Crystal	Space group	Theory	Result
Sc6Mg2CO	Fm-3m, No. 225	r2SCAN meta-GGA	Vzz at the O nucleus 0.00 ×10²¹ V/m²
SrRhCu2	R-3m, No. 166	r2SCAN meta-GGA	hyperbolic bandwidth 0.00 eV; interband ε2 averaged over 800–2500 nm 19